How well do first-principles methods describe bcc Cr?

Shear modulus. Calculations give 141.6 GPa with AM05, 134.2 GPa with DFT-PBEsol, 117.9 GPa with PET-OMat-S (machine-learned potential), 134.3 GPa with DFT (LDA), 96 GPa with B3LYP, 126.6 GPa with DFT-PBE, 122 GPa with revPBE, 137 GPa with OFR2, 100 GPa with hybrid DFT (HSE06), 124 GPa with optB88-vdW, 138 GPa with PBE+D3, 128.9 GPa with DFT (r2SCAN), 134 GPa with vdW-DF-cx and 120 GPa with RPBE. Measurements give 115.4 GPa, 115 GPa (bcc, polycrystal), 115.3 GPa (bcc) and 115.2 GPa (polycrystal, 293 K).

C44. Calculations give 105.2 GPa with DFT-PBEsol, 97.9 GPa with BEEF-vdW, 101 GPa with r²SCAN0, 107.3 GPa with MACE-MPA-0 (machine-learned potential), 95.51 GPa with PET-OMat-S (machine-learned potential), 112 GPa with r²SCANh, 103 GPa with rVV10, 99.5 GPa with hybrid DFT (HSE06), 96.09 GPa with PET-MAD-S 1.6 (machine-learned potential), 79 GPa with BLYP, 121 GPa with HSE06+D3, 99.33 GPa with DFT (r2SCAN), 98.77 GPa with DFT-PBE and 97.84 GPa with DFT (LDA). Experiment gives 99 GPa (bcc, 298 K).

Poisson's ratio. Calculations give 0.247 with rVV10, 0.291 with DFT-PBE, 0.253 with vdW-DF-cx, 0.233 with MEAM (force field), 0.105 with r²SCANh, 0.258 with PET-OMat-S (machine-learned potential), 0.305 with DFT (LDA), 0.162 with OFR2, 0.296 with DFT-PBEsol, 0.107 with HSE06+D3, 0.09 with hybrid DFT (HSE06), 0.285 with DFT (r2SCAN), 0.241 with PBE+D3 and 0.105 with B3LYP. Measurements give 0.21 (bcc), 0.209 (polycrystal), 0.213 (bcc, polycrystal) and 0.212 (300 K).